DFT results

Within LAK on r²SCAN geometries, an O atom (bonded to 1 In, 1 Ga and 1 Zn; 2.52 Å from the defect) at interstitial H (charge +1; as a hydroxyl; nearest metals Zn at 2.2 Å, Ga at 2.4 Å, Zn at 2.6 Å, Zn at 2.7 Å and In at 2.7 Å) in amorphous InGaZnO4 generated with a cooling rate of 270 K/ps (remark: such values missed their lab check; a learned potential made the glass) is found to have a quadrupole coupling C_Q of ¹⁷O of 6.28 MHz.